Simulation summary

Q: What does HSE06+D3 give for orthorhombic ordered W0.5Mo0.5Se2 (Pmma, orthorhombic)?
A: The net spin moment is 0.00 μ_B/atom.

Measurements on BAs (F-43m) find a density of 5.22 g/cm³ (zincblende, 300 K).
Task: estimate the r²SCAN result for cubic boron monoarsenide (F-43m, cubic).
Answer: ρ_calc 5.19 g/cc, formation energy with respect to competing phases 22 meV/atom and cohesive energy per atom 4.61 eV/atom

Q: What does r²SCAN give for tetragonal Ir2AgAs2Cl (I4/mmm, tetragonal)?
A: The K0 is 70 GPa.

Task: estimate the HSE06 result for monoclinic KBa7Cu4(AsO4)7(SO4) (Pm, monoclinic).
Answer: ρ_calc 4.30 g/cc and formation energy with respect to competing phases -2 meV/atom

Task: estimate the r²SCAN result for trigonal Cs2NaFe2Co10As36 (P-3, trigonal).
Answer: formation energy from the elements -0.25 eV/atom

Q: What does r²SCAN+U+rVV10 give for cubic Ba3Fe2O5Br2 (I213, cubic)?
A: The formation energy from the elements is -2.45 eV/atom.

Task: estimate the HSE06, as a correction to r²SCAN+rVV10 result for orthorhombic ScClF2 (0 1 0) (Cmcm, orthorhombic).
Answer: HSE06 ionisation potential (IP) 9.15 eV and HSE06 electron affinity of the most stable surface 3.22 eV

Task: estimate the r²SCAN result for tetragonal CsCdAl2As3 (P42/mmc, tetragonal).
Answer: formation energy from the elements -0.55 eV/atom